Calculated properties

Task: estimate the rev-vdW-DF2 result for the reaction CH3CH2CHC* → CH3CHCHC* + H* on Ru(10-15).
Answer: d(C–H) at the transition state for the bond being cleaved 1.47 Å, magnitude of the imaginary frequency at the transition state in the rigid-slab approximation 779 cm^-1, net QTAIM charge on the adsorbate in the transition state -0.69 e and zero-point energy correction to the forward activation energy -0.13 eV